Computed values

PBEsol gives neutral V_Al in C15 Al₂Sc (24-atom host supercell, Sc-rich regime) an E_form of 1.2 eV.
r2SCAN gives neutral V_Ga in tetragonal Al₆Ga₂Sr [No. 123] (supercell size: 36 atoms, reference: pure elements) (remark: doubtful) an E_form of 0.8 eV.
HSE06+D3(BJ) gives neutral V_Te (site 6 of 6) in triclinic InBiSb₂Te₆ [No. 1] (supercell size: 30 atoms, reference: pure elements) (remark: doubtful: it includes the strain energy of another functional's geometry) an E_form of 2.3 eV.
r2SCAN+rVV10 gives neutral Vac_K in tetragonal VK₂FCl₄ [No. 123] (supercell size: 32 atoms, reference: pure elements) (remark: doubtful: it includes the strain energy of another functional's geometry) an E_form of 4.0 eV.
LDA predicts that a neutral Zr-on-Bi antisite in Zr6TiBi2 [P31m] (27-atom cell, from the pure elements) (remark: doubtful: it includes the strain energy of another functional's geometry) has an E_form of 2.4 eV.
PET-OMAD-S (machine-learned potential) gives neutral V_Si (site 2 of 2) in rhombohedral ordered Sn₀.₃₇₅Ge₀.₃₇₅Si₀.₂₅ [No. 160] (supercell size: 32 atoms, reference: pure elements) (remark: doubtful: a label or description may not fit the structure that was computed) an E_form of 0.8 eV.
HSE06 predicts that neutral Si_C (site 6 of 7) in orthorhombic Si₅C₇ [No. 25] (48-atom host supercell, Si-rich regime) (remark: doubtful: it includes the strain energy of another functional's geometry) has an E_form of 1.5 eV.
r2SCAN predicts that neutral V_Mg (site 1 of 3) in trigonal Mg₅CaP₄ [No. 164] (supercell size: 40 atoms, reference: pure elements) has an E_form of 3.8 eV.